single Cl-for-O substitution in a low-density model of amorphous InGaZnO<sub>4</sub> at 5.24 g/cm³ by r2SCAN meta-GGA (remark: a learned potential made the glass; not checked against measurements) -> standard deviation over sites of the Fermi level, counted upwards from the conduction band minimum, at which the ion takes two electrons and parts into a neutral O vacancy and a distant ion (charge +1) 0.17 eV